antiferrodistortive strontium titanium trioxide, vanadium dopant on a Ti site, charge -1, spin 1, about C1 symmetry, nucleus: Ti with 6 O at 1.84 to 2.04 Å, 3.85 Å from the atom with the most spin by HSE06 (remark: not checked against measurements; some of the distortion may be the host's own) → e²qQ/h of ⁴⁷Ti -11.4 MHz, η 0.26
4H-carborundum in P6_3mc, no. 186, defect pair of interstitial C and a Ti dopant on a Si site, 4H polytype, charge -1, spin 1/2, on the quasi-cubic site of Si, about Cs symmetry, nucleus: Ti with 5 C at 1.91 to 2.09 Å, part of the defect, 1.91 Å from the atom with the most spin by r²SCAN on HSE06 geometries (remark: not checked against measurements) → e²qQ/h of ⁴⁷Ti -46.3 MHz
rutile TiO2 in P42/mnm, Ga on Ti's site next to a vacancy of O, charge 0, spin 1/2, about C1 symmetry, nucleus: Ti with 6 O at 2.00 to 2.02 Å, with the most spin by DD-PBE0 on HSE06 geometries (remark: not checked against measurements; the defect's images may have set the spin's place) → e²qQ/h of ⁴⁷Ti 27.2 MHz